Formula, System, Theory, Remark, "Reaction energy per molecule (from the uncoated surface and the gas, negative if favourable) [eV]"
hydroxylated α-Al2O3(0001) slab with 15.3 bridging OH per nm² of surface, "ordered monolayer of the silanetriol C12H12O3Si (O-H* + R-Si(OH)3 → O-Si(OH)2R* + H2O, R = biphenyl-4-yl), Γ = 3.41 molecules nm⁻², 2/cell", BEEF-vdW on rev-vdW-DF2 geometries, not checked against measurements; the silanes aren't cross-linked, -0.18